Np$_{2}$OF$_{8}$ [No. 71] was studied in r2SCAN+rVV10, where its m$_{e}$*[100] equals 47 m₀.